r²SCAN predicts that silicon-site lithium (Li$_{\mathrm{Si}}$) in indium pyrosilicate (Fd$\bar{3}$m) (1-in-8 replacement) has a total magnetic moment per cell of 3 Bohr magnetons and a max. atomic spin moment m$_s$ of 0.260 Bohr magnetons. DFT-LDA predicts that aluminum-site manganese (Mn$_{\mathrm{Al}}$) in double perovskite strontium aluminum tantalate (Fm$\bar{3}$m) (1-in-4 replacement) (remark: doubtful) has a total magnetic moment per cell of 3.926 Bohr magnetons and a max. atomic spin moment m$_s$ of 3.353 Bohr magnetons. SCAN+rVV10 gives a neutral rubidium-site vacancy (V$_{\mathrm{Rb}}$) in PbRb$_2$Te$_2$ (Ibam) (30 atoms per supercell) a total magnetic moment per cell of 1 Bohr magnetons and a max. atomic spin moment m$_s$ of 0.102 Bohr magnetons. r²SCAN predicts that a neutral nickel-site vacancy (V$_{\mathrm{Ni}}$) in La$_2$NiO$_6$Zn (C2/m) (40 atoms per supercell) (remark: doubtful: the moment doesn't fit the electron count, so bands are partly filled on this k-mesh) has a total magnetic moment per cell of 3.857 Bohr magnetons and a max. atomic spin moment m$_s$ of 0.465 Bohr magnetons. r²SCAN predicts that germanium-site ruthenium (Ru$_{\mathrm{Ge}}$) in orthorhombic copper metagermanate (12.5% Ru-doped) (remark: not the ground state) has a total magnetic moment per cell of 8 Bohr magnetons and a max. atomic spin moment m$_s$ of 0.714 Bohr magnetons. HSEsol gives silicon-site arsenic (As$_{\mathrm{Si}}$) in barium silicide (P4$_3$32) (1-in-16 replacement) (remark: doubtful) a total magnetic moment per cell of 0.500 Bohr magnetons and a max. atomic spin moment m$_s$ of 0.026 Bohr magnetons. GGA-PBEsol gives V substituting for Si (site 4 of 4) in SiO2 (C2) (12.5% V) a total magnetic moment per cell of 1 Bohr magnetons and a max. atomic spin moment m$_s$ of 0.754 Bohr magnetons. GGA-PBEsol predicts that selenium-site antimony (Sb$_{\mathrm{Se}}$) in CdCu$_2$S$_2$Se$_2$Si (Fmm2) (1-in-8 replacement) (remark: doubtful: the moment doesn't fit the electron count, so bands are partly filled on this k-mesh) has a total magnetic moment per cell of 0.555 Bohr magnetons and a max. atomic spin moment m$_s$ of 0.089 Bohr magnetons. GGA-PBEsol predicts that iron-site rhodium (Rh$_{\mathrm{Fe}}$) in CoFe (Pm$\bar{3}$m) (1-in-16 replacement) (remark: doubtful) has a total magnetic moment per cell of 68.68 Bohr magnetons. r2SCAN+D4 predicts that a neutral gallium-site vacancy (V$_{\mathrm{Ga}}$) (site 6 of 6) in Ga$_6$InP$_7$ (R3m) (42 atoms per supercell) (remark: doubtful: the moment doesn't fit the electron count, so bands are partly filled on this k-mesh) has a total magnetic moment per cell of 2.111 Bohr magnetons and a max. atomic spin moment m$_s$ of 0.311 Bohr magnetons. r2SCAN+rVV10 gives lithium-site platinum (Pt$_{\mathrm{Li}}$) in CrLiO$_4$Rb (P6$_3$) (1-in-6 replacement) a total magnetic moment per cell of 1 Bohr magnetons and a max. atomic spin moment m$_s$ of 0.813 Bohr magnetons. GAM predicts that germanium-site iron (Fe$_{\mathrm{Ge}}$) in GeO$_8$Zr$_3$ (I$\bar{4}$2m) (1-in-4 replacement) has a total magnetic moment per cell of 4 Bohr magnetons and a max. atomic spin moment m$_s$ of 3.331 Bohr magnetons.